Simulation summary

Q: What does r2SCAN+D3(BJ)+SOC give for the Zr-Au-Ga compound ZrAu2Ga (No. 225)?
A: The density of states within about 0.4 eV of the Fermi level is 0.322 states/eV per atom.

Q: What does optB88-vdW give for a Cu atom occupying a Ni lattice site (Cu_Ni) in Sc-Rh-Ni compound ScRh2Ni (No. 123) (1 in 8) (remark: doubtful: it includes the strain energy of another functional's geometry)?
A: The substitution energy is 0.13 eV.

Q: What does DFT-PBEsol give for a neutral As vacancy (site 1 of 2) in Al2AsSb (P3m1) (32-atom cell, from the pure elements)?
A: The formation energy is 3.39 eV.

Task: estimate the hybrid DFT (HSE06) result for the (001) surface of NaRuPb2O6 (P21/c) (12.1 Å film).
Answer: calculated band gap 0.00 eV

Task: estimate the MACE-MPA-0 (machine-learned potential) result for Zr2Ag3PdSn2 (Pn-3m).
Answer: volume 19.4 Å³ per atom

Task: estimate the optPBE-vdW result for the yttrium platinum silicide Y3Pt2Si3 (No. 63).
Answer: calculated band gap 0.00 eV

Q: What does DFT (r2SCAN) give for a (100)-oriented surface of Mn-Co-Ga compound Mn3Co4Ga (No. 139) (4.0 Å film)?
A: The mean distance to the nearest neighbour is 2.421 Å, the distance between the film's outermost nuclei is 3.705 Å and the shortest distance between two atoms is 2.299 Å.

Task: estimate the r2SCAN+D3(BJ) result for a Bi atom occupying a Ti lattice site (Bi_Ti) in TiSe2O6 (No. 146) (1 in 4).
Answer: substitution energy 6.71 eV

Task: estimate the DFT (r2SCAN) result for a (010)-oriented surface of Ba-Sr-Ag compound Ba2SrAg (No. 62) (5.5 Å film).
Answer: mean distance to the nearest neighbour 3.330 Å, distance between the film's outermost nuclei 4.039 Å and shortest distance between two atoms 3.303 Å

Q: What does DFT (r2SCAN) give for a neutral O vacancy in LaTa4O12 (Im-3m) (34-atom cell, from the pure elements)?
A: The formation energy is 0.31 eV.

Task: estimate the mBEEF result for a (110)-oriented surface of Ru-Ir compound RuIr3 (No. 123) (3.8 Å film) (remark: doubtful: it includes the strain energy of another functional's geometry).
Answer: surface energy 3.21 J/m²

Q: What does r2SCAN+rVV10 give for a neutral Ga-on-Cu antisite defect (Ga_Cu) (next to 3 Ca, 3 Cu and 4 Ga) in Ca-Cu-Ga compound Ca3Cu8Ga3 (No. 2) (28-atom cell)?
A: The density of states within about 0.4 eV of the Fermi level is 0.386 states/eV per atom.

Q: What does hybrid DFT (HSE06) give for a thin film exposing the (100) face of strontium copper oxide SrCuO2 (about 9 Å thick)?
A: The calculated band gap is 0.00 eV.

Task: estimate the PBEsol+D3(BJ) result for the (110) In2PAs surface (No. 123) (11.1 Å film) (remark: doubtful: it includes the strain energy of another functional's geometry).
Answer: surface energy 0.79 J/m²

Q: What does DFT (LDA) give for the (010) NaHClBr surface (No. 8) (8.8 Å film) (remark: doubtful: it includes the strain energy of another functional's geometry)?
A: The surface energy is 0.17 J/m².

Task: estimate the hybrid DFT (HSE06) result for the (0001) surface of Lu2O3 (R-3c) (7.4 Å film).
Answer: mean distance to the nearest neighbour 2.112 Å, distance between the film's outermost nuclei 5.878 Å and shortest distance between two atoms 2.022 Å

Task: estimate the DFT-PBEsol result for the lithium uranium iron phosphide LiUFe4P4 (No. 65).
Answer: mean distance from Li to its 16 nearest neighbours 2.909 Å

Task: estimate the DFT-PBEsol result for a neutral Ge vacancy in NaInGe (F-43m) (24-atom cell).
Answer: density of states within about 0.4 eV of the Fermi level 0.164 states/eV per atom

Q: What does PBEsol+D3(BJ) give for the (001) surface of MgZnS2 (Pnma) (13.7 Å film) (remark: doubtful: it includes the strain energy of another functional's geometry)?
A: The surface energy is 0.87 J/m².

Task: estimate the DFT-PBEsol result for a neutral Pt vacancy (next to 2 Mn and 10 Pt) in MnPt8 (I4/mmm) (27-atom cell, Mn-rich).
Answer: formation energy 1.00 eV

Task: estimate the MS0 result for a neutral Si monovacancy (V_Si) (site 2 of 12) in SnGe3Si12 (No. 1) (48-atom cell) (remark: doubtful: the moment doesn't fit the electron count, so bands are partly filled on this k-mesh).
Answer: net spin moment of the cell 1.111 μB and largest spin moment on one atom 0.072 μB

Q: What does hybrid DFT (HSE06) give for a (001)-oriented surface of Ca-Y compound Ca8Y (No. 139) (8.2 Å film)?
A: The work function is 2.73 eV.

Q: What does PBEsol+SOC give for PuMn2Si2 (I4/mmm)?
A: The magnetic moment is 1.54 μB per atom.

Q: What does DFT-PBEsol give for HgZn3SSe3 (No. 8)?
A: The bulk modulus is 64 GPa.

Task: estimate the hybrid DFT (HSE06) result for the (10-11) ilmenite-type NaMnCl3 surface (10.8 Å film).
Answer: magnetic moment 1.00 μB per atom

Task: estimate the DFT (r2SCAN) result for a neutral Al interstitial (Al_i) in Ba-Zn-Al compound Ba2ZnAl7 (No. 115) (40-atom cell).
Answer: largest shift of a host atom 2.570 Å

Task: estimate the hybrid DFT (HSE06) result for the Mo-Pd-Rh compound MoPd7Rh (No. 42) (remark: doubtful: it includes the strain energy of another functional's geometry).
Answer: energy of mixing from MoPd8 and MoRh8 in the I4/mmm structure 17.85 meV/atom

Task: estimate the DFT-PBEsol result for Cd3S2O (No. 9).
Answer: calculated band gap 0.49 eV

Q: What does TPSSh give for a Mo atom occupying a W lattice site (Mo_W) in tungsten nitride WN2 (No. 227) (1 in 8)?
A: The calculated widest gap near the Fermi level is 1.153 eV and the calculated gap between filled and empty levels is 1.153 eV.

Q: What does DFT (r2SCAN) give for the strontium copper bismuth sulfide SrCuBiS3 (No. 11)?
A: The formation energy is -1.06 eV per atom.

Q: What does DFT-PBEsol give for the Ag-In compound Ag8In3 (No. 12) (remark: without LO-TO splitting)?
A: The highest zone-center phonon is 153 cm⁻¹.

Q: What does hybrid DFT (HSE06) give for a nanosheet of CoO8Cl2 (No. 148) (2 layers)?
A: The electron affinity is 4.40 eV.